Computed values

At the DFT (PBEsol) level, the band of the In-O stretch of O bonded to two Ga and In (mixed with the Ga-O stretch of O bonded to two Ga and In; skeletal bend at Ga bonded to five O; one mode per cell) at the reacting site before the step O-GaMe2* + H2O → O-GaMe(OH)* + CH4 (earlier: GaMe3 binds at O-H and loses Me as CH4) on amorphous InGaZnO4 with a surface OH density of 6.9 nm⁻² (1.2 nm² per periodic cell) (remark: not checked against measurements; one small patch, and a learned potential made the glass; noisy force constants; rough, from few k-points) shows an infrared band strength per cell, summed over the two in-plane axes of 75 km/mol.
According to rev-vdW-DF2, the band of the rock of CH2 bonded to C and O (the highest in wavenumber of 3 such; one mode per cell) at the reacting site after the step O-HfCl3* + glycol → O-HfCl2(OCH2CH2OH)* + HCl (earlier: HfCl4 binds at O-H and loses Cl as HCl) on α-cristobalite SiO2(101) with a single-silanol density of 4.9 nm⁻² (1.6 nm² per periodic cell) (remark: not checked against measurements; the product may have lower forms) has an IR intensity per cell with the field normal to the surface of 0.1 km/mol.
According to DFT (PBEsol), the band of the rock of NH2 bonded to Si (the lower in wavenumber of 2 such; one mode per cell) at the reacting site after the step N-MoF5* + NH3 → N-MoF4(NH2)* + HF (earlier: MoF6 binds at N-H and loses F as HF; one surface proton had also moved) on β-Si3N4(0001) with 6.0 NH2 and 6.0 NH per nm² (1.5 nm² cell) (remark: not checked against measurements; the product may have lower forms; rough, from few k-points) has an infrared band strength per cell, summed over the two in-plane axes of 400 km/mol.
According to rev-vdW-DF2, the band of the bend of CH bonded to two C and Ru (mixed with the C-C stretch of CH bonded to two C and Ru; the 2nd highest in wavenumber of 7 such; 2 modes per cell) at the reacting site after the step RuCp2 → Ru(C5H5)* + C5H5* on p(2×2)-O on Ru(0001) at a quarter monolayer in hcp hollows (1.0 nm² per periodic cell) (remark: not checked against measurements; another conformer than in r2SCAN+rVV10; the product may have lower forms) has an IR intensity per cell with the field normal to the surface of 0.0 km/mol.
At the r²SCAN+rVV10 level, the band of the bend of SiH bonded to three Si (2 modes per cell) at the reacting site before the step Si-H* + BCl3 → Si-BCl2* + HCl on H-passivated Si(100)-2×1 surface made up of H–Si–Si–H dimers (1.2 nm² per periodic cell) (remark: not checked against measurements) shows an IR intensity per cell with the field normal to the surface of 0.2 km/mol.
At the r²SCAN+rVV10 level, the band of the O-H stretch of hydrogen-bonded OH bonded to two Hf (one mode per cell) at the reacting site before the step O-H* + InMe3 → O-InMe2* + CH4 on hydroxylated monoclinic HfO2(-111), with 2.3 terminal OH and 2.3 bridging OH per nm² (1.3 nm² cell) (remark: not checked against measurements) shows an IR intensity per cell with the field normal to the surface of 38 km/mol.
At the DFT (PBEsol) level, the band of the Al-O stretch of OH bonded to two Al (mixed with the bend of OH bonded to two Al; 2 modes per cell) at the reacting site before the step O-H* + O-Hf(OH)3* → (O)2Hf(OH)2* + H2O (earlier: HfCl4 binds at O-H and loses Cl as HCl, then H2O replaces the grafted group's Cl with OH, releasing HCl (three times)) on hydroxylated α-Al2O3(0001) with a bridging OH density of 15.3 nm⁻² (1.4 nm² per periodic cell) (remark: not checked against measurements; less sure, as it couples to atoms that were held) shows an IR intensity per cell with the field normal to the surface of 1.2 km/mol.